## Ga2MgZr3 (No. 51)
r²SCAN results
magnetic moment: 0.0 μB/atom

## AcNaO6Tc2 (No. 51)
r²SCAN+rVV10 results
magnetic moment: 0.0 μB/atom

## BeC2K2O6 (No. 15)
r²SCAN+rVV10 results
magnetic moment: 0.0 μB/atom

## CoRhO4 (Fdd2)
r²SCAN results
magnetic moment: 0.3 μB/atom

## GeNa2 (No. 129)
GGA-PBE results
magnetic moment: 0.1 μB/atom

## HNiO5PTl2 (No. 4)
r²SCAN results
remark: the magnetic order is undecided
magnetic moment: 0.2 μB/atom

## Ag3Al2Sr (No. 191)
r²SCAN results
magnetic moment: 0.0 μB/atom

## BF2N2P (No. 7)
optB86b-vdW results
magnetic moment: 0.0 μB/atom

## LiIrF4 (P21212)
r²SCAN+U results
magnetic moment: 0.0 μB/atom

## AgF5Ti (No. 5)
r²SCAN results
magnetic moment: 0.0 μB/atom

## S6SnSrZr2 (No. 11)
r²SCAN results
magnetic moment: 0.0 μB/atom

## Cs3GaCl6 (C2221)
r²SCAN+rVV10 results
magnetic moment: 0.0 μB/atom

## Ga2NiYb (No. 63)
r²SCAN results
magnetic moment: 0.0 μB/atom

## YBC4 (I41/amd)
r²SCAN results
magnetic moment: 0.0 μB/atom

## FeO3Tl (No. 194)
r²SCAN+rVV10 results
magnetic moment: 0.0 μB/atom

## CoGa2Mn7 (No. 31)
r²SCAN results
magnetic moment: 0.0 μB/atom